Simulation summary

We ran r2SCAN meta-GGA on stannite Cu2ZnSiS4 [I-42m] (at 600 K) and found that its a-axis phonon thermal conductivity κph is 3.5 W/mK, its phonon thermal conductivity along b is 3.5 W/mK and its lattice thermal conductivity κl in the c direction is 3.1 W/mK. When Ac2CN2S2 [No. 12] (at 600 K) is calculated with r2SCAN meta-GGA, the lattice thermal conductivity is 3.2 W/mK, the kL (no isotope scattering) is 3.2 W/mK, the phonon thermal conductivity for a grain size of 100 nm is 2.3 W/mK, the lattice thermal diffusivity (D_lat) is 1.9 mm²/s, the volumetric specific heat at constant volume is 1.68 MJ/(m³ K) and the heat-capacity-weighted anharmonic phonon linewidth as a percentage of frequency is 4.5. When AgAlSnSe4 [I-4] (at 300 K) is calculated with r2SCAN+rVV10, the lattice thermal conductivity is 2.0 W/mK, the kL (no isotope scattering) is 2.0 W/mK, the phonon thermal conductivity for a grain size of 100 nm is 1.2 W/mK, the lattice thermal diffusivity (D_lat) is 1.4 mm²/s, the volumetric specific heat at constant volume is 1.46 MJ/(m³ K) and the heat-capacity-weighted anharmonic phonon linewidth as a percentage of frequency is 2.2. When O'-form diphosphorus pentoxide (at 300 K) is calculated with r2SCAN+rVV10, the lattice thermal conductivity is 7.9 W/mK, the kL (no isotope scattering) is 8.0 W/mK, the phonon thermal conductivity for a grain size of 100 nm is 6.1 W/mK, the lattice thermal diffusivity (D_lat) is 3.6 mm²/s, the volumetric specific heat at constant volume is 2.18 MJ/(m³ K) and the heat-capacity-weighted anharmonic phonon linewidth as a percentage of frequency is 1.2.